Simulation summary

cubic Ba<sub>2</sub>CrO<sub>6</sub>Sb (space group No. 225) by GW (G₀W₀@r2SCAN) -> computed minimum direct energy gap 2.66 eV, computed band-gap energy (incl. SOC) 2.65 eV, quasiparticle weight at the valence band maximum 0.72, renormalisation factor Z at the conduction-band minimum 0.76
monoclinic CSe<sub>5</sub>V<sub>4</sub> (space group No. 12) by HSE -> computed minimum direct energy gap 0.39 eV